Simulation summary

CoPt2Ni(1 0 0) (I4/mmm), film 5.7 angstroms in thickness / r2SCAN / surface energy per unit area: 2.20 J m-2
tetragonal double perovskite Cs2AgAuCl6(1 0 0), film 10.8 angstroms in thickness / PBEsol / surface energy per unit area: 0.15 J m-2
CoNi2Al4(1 0 0) (C2/m), film 4.4 angstroms in thickness / PBEsol / surface energy per unit area: 1.64 J m-2
eta-uranium trioxide(1 0 0), film 7.8 angstroms in thickness / HSE06 / surface energy per unit area: 0.54 J m-2
La2Ni2In (P4/mbm), (100) surface, 11.3 Å film / MACE-MPA-0 (machine-learned potential) / surface energy per unit area: 0.95 J m-2
Zr2NiS4(0 1 0) (Cm), film 3.6 angstroms in thickness / r²SCAN+rVV10 / surface energy per unit area: 0.89 J m-2
NaTl2CrCl6(11-20) (P-3m1), film 10.3 angstroms in thickness / MACE-MPA-0 (machine-learned potential) / surface energy per unit area: 0.07 J m-2
MgHfAs2(11-20) (R-3m), film 5.7 angstroms in thickness / r2SCAN / surface energy per unit area: 1.39 J m-2